compound & case & method & remark & C_Q(¹⁷O) [MHz] & electric-field-gradient (EFG) asymmetry η \\
\hline
amorphous InGaZnO4 & O atom (bonded to 2 In and 2 Ga; 2.44 Å from the defect) at an O vacancy (charge 0; the missing O was bonded to 1 In, 1 Ga and 1 Zn; nearest metals In at 1.8 Å, Zn at 1.9 Å, Ga at 2.3 Å, In at 2.9 Å and In at 3.5 Å) & r2SCAN & such values missed their lab check; a learned potential made the glass & 3.38 & 0.81 \\